At the r2SCAN level, O1 Se1 Ti2 [No. 189] (remark: doubtful: the cell and its end members may not have kept one structure) shows an enthalpy of mixing ΔH<sub>mix</sub> from the P-6m2 end members TiO and TiSe of 478.5 meV per atom.